DFT results

SevenNet-l3i5 (machine-learned potential) predicts that Ta$_5$Sb (Cmmm) has a relative energy vs. the P2/m polymorph of 0.00 meV atom⁻¹.